Computed values

1. hafnium iron selenide (Hf₆FeSe₂) [P6̄2m]: HSE06 hybrid DFT calculated VBM–CBM gap 0.00 eV
2. ordered Ta₁.₅Nb₁.₅Te [R32], superlattice with a 1 + 1 repeat: HSE06 hybrid DFT calculated VBM–CBM gap 0.00 eV
3. Mg₂Sn₂SbPAs₂ [P1], superlattice with a 1 + 1 repeat: HSE06 hybrid DFT calculated VBM–CBM gap 1.23 eV
4. AgAuAl₂ intermetallic [Pm], superlattice with a 1 + 1 repeat: HSE06 hybrid DFT calculated VBM–CBM gap 0.00 eV
5. CsRb₃Pt₂Bi₂Sb₂ [Cm], superlattice with a 2 + 2 repeat: vdW-DF calculated VBM–CBM gap 0.50 eV
6. δ-Pd2Al3 [P-3m1]: HSE06 hybrid DFT calculated VBM–CBM gap 0.00 eV
7. manganese gallium selenide (Mn₂Ga₂Se₅), two-dimensional crystal, bilayer, 0° twist, Se atop Se: r2SCAN+rVV10 calculated VBM–CBM gap 0.00 eV
8. tantalum molybdenum vanadium carbide (TaMoV₂C₂) [Pm]: r2SCAN meta-GGA calculated VBM–CBM gap 0.00 eV